DFT results

Ca<sub>2</sub>Mg<sub>3</sub>Cu<sub>2</sub> (space group Cmmm, no. 65) by r2SCAN -> rigidity modulus 18.6 GPa, Young's modulus (Y) 47.9 GPa, Poisson's ratio 0.29, ρ 2.84 g/cm3, K 37.5 GPa, universal anisotropy index A^U 1.7
SrGaSn (space group P3m1, no. 156) by r2SCAN -> density of states at the Fermi level with spin-orbit coupling 0.37 per eV per atom
La<sub>3</sub>NbO<sub>7</sub> (space group Cmcm, no. 63) by r2SCAN -> n(O 2p) per atom summed over filled states 4.8, occupied O 2p band center relative to the valence band maximum -1.67 eV
C<sub>4</sub>H<sub>10</sub>Cl<sub>4</sub>HfSe<sub>2</sub> (space group P2<sub>1</sub>, no. 4) by r2SCAN+rVV10 shifted to the HSE06 gap -> refractive index extrapolated to infinite wavelength 1.81, high-frequency dielectric constant ε<sub>∞</sub> 3.27, optical constant n at 589 nm 1.85, zero-frequency electronic birefringence Δn(0) 0.049, Δn at 589 nm 0.055, Abbe number (ν<sub>d</sub>) 29